Calculations on the 180° DW on (11-20) in wurtzite-type AlN (armchair IDB, +1% biaxial strain in the c-plane) with r2SCAN+rVV10 (remark: this method missed its lab check) yield an expansion normal to the domain wall of 4 pm.
Calculations on the reaction RuCp2* + H* → Ru(Cp)* + CpH* on Ru(0001) precovered with 10.1 H per nm² (1.59 nm² cell) with harmonic transition-state theory on optB88-vdW//rev-vdW-DF2 (remark: the same calculation in rev-vdW-DF2 missed its lab check on clean surfaces' barriers; the search may have missed a lower arrangement of the layer; the path may rise further; only an estimate, as no saddle converged; may be too fast, as any rise to the separated fragments isn't counted) yield a 200 °C forward rate constant per site at unit coverages, log10(k/s⁻¹) of -3.8, a 300 °C forward rate constant per site at unit coverages, log10(k/s⁻¹) of -0.8 and a 400 °C forward rate constant per site at unit coverages, log10(k/s⁻¹) of 1.3.
With LDA, we obtain for Sc-doped wurtzite GaN with Sc on 25% of cation sites ((0001) film, +3% biaxial strain, one Ga36Sc12N48 SQS) (remark: the same calculation in r2SCAN+rVV10 missed its lab check) a high-frequency relative permittivity ε_∞ perpendicular to c of 6.25 and an extraordinary component of the high-frequency dielectric tensor, E ∥ c of 6.37.
With r2SCAN, we obtain for an O atom (bonded to 3 In and 1 Ga; to 2 In, 1 Ga and 1 Zn without the defect; 2.79 Å from the defect) at an O vacancy holding two H (charge 0; as two H on metals; the missing O was bonded to 1 In, 1 Ga and 1 Zn; nearest metals Zn at 1.5 Å, Ga at 2.0 Å, In at 2.2 Å, Ga at 2.8 Å and Zn at 3.7 Å) in amorphous multicomponent oxide with In, Ga and Zn cations in a mole ratio of 2:1:1 (remark: not checked against measurements; a learned potential made the glass; with the core hole its sign may differ) an O 1s binding energy shift in the initial-state approximation, relative to the O mean in the pristine film of -0.01 eV and an initial-state O 1s core-level shift (CLS) from the same atom's binding energy in the pristine structure of -0.30 eV.
With B2GP-PLYP-D3(BJ)//ωB97X-D3(BJ), we obtain for the gas-phase dissociative ionization e⁻ + ZnMe(Me-amd) → ZnMe⁺ + Me-amd + 2 e⁻ (Me-amd: N,N'-dimethylacetamidinato) (remark: not checked against measurements) a 0 K thermochemical threshold energy of 11.01 eV.
With r2SCAN-D4//ωB97X-D3(BJ), we obtain for the reaction Ga(AsH3)(g) + e⁻ → Ga⁻(g) + AsH3⁺(g) + e⁻ (remark: not checked against measurements; an atom's spin-orbit lowering may be too small) a 0 K thermochemical threshold energy of 9.57 eV.
Calculations on one In atom on free-standing pristine monolayer 1T-HfS2 with RPBE on r2SCAN+rVV10 geometries (remark: not checked against measurements; may not be converged) yield a through-plane migration barrier across the sheet from the landing site of 5.42 eV.
Calculations on Ni_Al in alpha-aluminum oxide (charge state +1, free-carrier scattering neglected, directionally averaged) with HSE06 (partly with r2SCAN force constants) + T-matrix and Boltzmann transport (remark: the same calculation in r2SCAN missed its lab check on dopants that give free carriers; the defect's scattering is probably a little low) yield a phonon thermal conductivity at 300 K and a defect density of 1 × 10¹⁷ cm⁻³ of 37.3 W/(m·K), a 300 K lattice thermal conductivity at a defect density of 1E18 cm-3 of 37.3 W/(m·K), a phonon contribution to the thermal conductivity at 300 K with 1 × 10¹⁹ defects per cm³ of 37.0 W/(m·K), a lattice heat conductivity for 1 × 10²⁰ defects per cubic centimetre at 300 K of 34.1 W/(m·K) and a phononic thermal conductivity at 300 K with 1 × 10²¹ defects per cubic centimetre of 23.3 W/(m·K).
With r2SCAN, we obtain for O-deficient site (V_O) with 2 H added, close to the a-Al2O3/a-InGaZn4O7 interface (6.4 Å into the a-InGaZn4O7 from interface 1) (remark: one site in one model; a metastable level in HSE06; the glass itself may hold the carrier; the same calculation in HSE06 missed its lab check) an ε(+1/0) − E_VBM, a-InGaZn4O7 of 1.04 eV.
Calculations on the etch step (*Si)GeH2F + H(g) → *Si• + GeH3F(g) (H• breaking the last Ge-Si back bond, from the Ge side) on hydrogen-terminated silicon (111) with one Si-H bond per top-layer atom (1.15 nm² slab model) with HSE06-D3(BJ)//r2SCAN+rVV10 with a CCSD(T) cluster correction (remark: not checked against measurements) yield a pre-reaction adsorption energy (negative = favorable) of 0.00 eV, a ΣE(isolated products) − ΣE(isolated reactants) of -0.78 eV, a final-state energy relative to the separated reactants (products still adsorbed) of -1.03 eV and an E_des of the gaseous product of 0.25 eV.
Calculations on Br in place of one Pd atom 3.9 Å below the Pd(100) surface with BEEF-vdW on rescaled rev-vdW-DF2 geometries (remark: the same calculation in rev-vdW-DF2 missed its lab check on pure metals) yield a substitution energy of Br for Pd (Br referenced to gas-phase HBr minus ½ H2, Pd to solid Pd) of 1.39 eV.
Calculations on In-doped wurtzite GaN with In on 8.33% of cation sites (cell relaxed to zero stress, single Ga44In4N48 SQS, all units switched together via the layered hexagonal phase) with PBEsol (remark: not checked against measurements) yield an energy barrier for polarization reversal of 452.6 meV per formula unit, an energy difference between the reversed and initial states at fixed dopant positions of 0.0 meV per formula unit and a spontaneous polarization P_s (half the switched charge along c) of 131.1 μC cm⁻².
With rev-vdW-DF2//r2SCAN+rVV10, we obtain for HfCl4 adsorbed on bare platinum(111) (slab cell with a surface area of 1.07 nm²) (remark: this method missed its lab check on desorption; its electronic state is in doubt) a non-dissociative adsorption energy (negative if bound) of -1.49 eV.
With r2SCAN+rVV10, we obtain for the reaction Cu* + 2 Cl* + HBr(g) → Cu vacancy + CuClBr(g) + HCl(g) at a top Cu atom (originally bonded to 4 Cl) on CuCl2(001) (A = 1.67 nm² per surface cell) (remark: this method missed its lab check on which materials etch; a lower magnetic state may exist) a ΔE_rxn per atom removed (overall reaction) of 3.35 eV.
Calculations on an O atom (bonded to 3 In at 1.98 to 2.07 Å) in amorphous oxide of In and Ga in the atomic ratio 3:1 (defect-free quenched configuration #2) with LAK on r2SCAN geometries (remark: such values missed their lab check; a learned potential made the glass) yield an oxygen-17 quadrupolar coupling C_Q of 5.11 MHz.
With r2SCAN, we obtain for Si_i in cubic CoSi2 (cobalt disilicide) (space group Fm-3m, No. 225) (with one Co atom displaced off-site) a relaxation volume V_rel calculated with a supercell of 192 lattice sites of 13.1 Å³, a d_min(defect–Co) of 2.21 Å and a Bader charge of the Si defect atom of -0.36 e.